Computed values

Crystal	System	Functional	Remark	Result
bare a-InGaZnO4	C atom (bonded to 3 H and C; one of 2 alike) of intact adsorbed Ru(EtCp)2, adsorbed at a surface density of 0.86 × 10¹⁴ per cm²	r²SCAN+rVV10	one small patch, and a learned potential made the glass; a bond of the surface opens	length of the C–H bond 1.09 Å; d_C-C 1.52 Å; vertical distance above the highest heavy atom of the adsorbate-free surface 3.3 Å
wurtzite-structure Al0.75Sc0.25N with 6.25% cation-site occupancy by silicon and 2.08% charge-compensating metal-site vacancies	zero external stress, random alloy modelled by one Al32Sc12Si3N48 SQS	r²SCAN+rVV10	-	mean Z* of N normal to the c axis -2.70 e; Z*_33(N), mean, with axis 3 along c -2.85 e